DFT results

[r2SCAN] orthorhombic Sr4Zn3Ga (Pmm2, no. 25): density of states within about 0.4 eV of the Fermi energy = 0.762 states/eV per atom
[r2SCAN] cubic HfVMn4 (F-43m, no. 216), neutral Hf vacancy (Vac_Hf), 24-atom cell (remark: doubtful): density of states within about 0.4 eV of the Fermi energy = 0.934 states/eV per atom, spin polarisation near the Fermi level = 8.76 %, total spin magnetic moment of the cell = 20.01 Bohr magnetons, maximum local spin moment = 2.689 Bohr magnetons
[SOGGA] La2ZnN2 (I4/mmm): density of states within about 0.4 eV of the Fermi energy = 0.350 states/eV per atom
[PBEsol] rhombohedral RuCo3Ge3Si (R3, no. 146), neutral Ge vacancy (V_Ge), 32-atom cell: density of states within about 0.4 eV of the Fermi energy = 0.707 states/eV per atom, spin polarisation near the Fermi level = -20.95 %, total spin magnetic moment of the cell = 5.869 Bohr magnetons, maximum local spin moment = 0.647 Bohr magnetons
[r2SCAN+D3(BJ)-ATM] V3Al2C (P4132), B substituting for C, 1 in 4: density of states within about 0.4 eV of the Fermi energy = 0.480 states/eV per atom
[HSE06] trigonal SnSi5 (P3m1, no. 156), neutral Si-on-Sn antisite (Si_Sn) (site 2 of 2), 36-atom cell: density of states within about 0.4 eV of the Fermi energy = 0.037 states/eV per atom
[PBEsol] tetragonal Fe2Rh8Zn2Sn3Pb (I4/mmm, no. 139): density of states within about 0.4 eV of the Fermi energy = 0.693 states/eV per atom, spin polarisation near the Fermi level = -56.77 %, largest normal-mode wavenumber at the simulation cell's Brillouin-zone center = 224.2 1/cm, maximum local spin moment = 3.165 Bohr magnetons, enthalpy of mixing ΔH_mix from the P4/mmm end members FeRh4ZnPb2 and FeRh4ZnSn2 = 3.283 meV per atom
[r2SCAN] cubic PtAg3 (Pm-3m, no. 221), substitutional Fe impurity at the Ag site (Fe_Ag), 4.17% Fe: density of states within about 0.4 eV of the Fermi energy = 0.300 states/eV per atom, spin polarisation near the Fermi level = -14.50 %, total spin magnetic moment of the cell = 3.906 Bohr magnetons, maximum local spin moment = 3.480 Bohr magnetons
[MGGAC] trigonal Ta2NbWS8 (P3m1, no. 156): density of states within about 0.4 eV of the Fermi energy = 0.502 states/eV per atom
[r2SCAN+SOC] ZrTiPd14 (P4/mmm): density of states within about 0.4 eV of the Fermi energy = 0.889 states/eV per atom
[PBEsol] rhombohedral Co3NiCu3 (R3m, no. 160): density of states within about 0.4 eV of the Fermi energy = 0.950 states/eV per atom, spin polarisation near the Fermi level = -61.18 %, maximum local spin moment = 1.638 Bohr magnetons
[HSE06] monoclinic TaMn2S6 (C2/m, no. 12): density of states within about 0.4 eV of the Fermi energy = 0.255 states/eV per atom, spin polarisation near the Fermi level = 60.04 %, maximum local spin moment = 3.516 Bohr magnetons
[PBEsol] tetragonal MgPd5Te (P4/mmm, no. 123), substitutional Se impurity at the Te site (Se_Te), 1 in 4: density of states within about 0.4 eV of the Fermi energy = 0.295 states/eV per atom
[N12-SX] Ni2Pt2Al3Si5 (Fmm2) (remark: doubtful): density of states within about 0.4 eV of the Fermi energy = 0.204 states/eV per atom
[r2SCAN] tetragonal Cd2InVAs4 (I-4, no. 82): density of states within about 0.4 eV of the Fermi energy = 0.207 states/eV per atom
[HSE06] tetragonal ZrRhAl2 (P4/mmm, no. 123): density of states within about 0.4 eV of the Fermi energy = 0.442 states/eV per atom
[HSE06] La2Au4CuGa3 (P-4m2), Cd substituting for Au (site 2 of 3), 1 in 16: density of states within about 0.4 eV of the Fermi energy = 0.449 states/eV per atom
[r2SCAN] WMoCu2Al8 (P312), neutral B interstitial, 36-atom cell: density of states within about 0.4 eV of the Fermi energy = 0.460 states/eV per atom
[PBEsol] Ni2In3Sn (Pn-3m) (remark: doubtful): density of states within about 0.4 eV of the Fermi energy = 0.476 states/eV per atom, enthalpy of mixing ΔH_mix from the Fm-3m end members NiSn2 and NiIn2 = -11.88 meV per atom
[r2SCAN+rVV10] cubic Fe2Al3Si (Fd-3m, no. 227): density of states within about 0.4 eV of the Fermi energy = 0.533 states/eV per atom
[r2SCAN+rVV10+SOC] MgRhZn (I4mm), Sn substituting for Zn, 1 in 9: density of states within about 0.4 eV of the Fermi energy = 0.285 states/eV per atom
[optB88-vdW] tetragonal Nb5VNi2 (P-4m2, no. 115): density of states within about 0.4 eV of the Fermi energy = 1.220 states/eV per atom
[PBEsol] hexagonal CaLaPt4Sn2 (P-6m2, no. 187), neutral La vacancy (V_La), 32-atom cell: density of states within about 0.4 eV of the Fermi energy = 0.478 states/eV per atom
[PBEsol] tetragonal Sr8Pd5Au (I-4, no. 82): density of states within about 0.4 eV of the Fermi energy = 0.468 states/eV per atom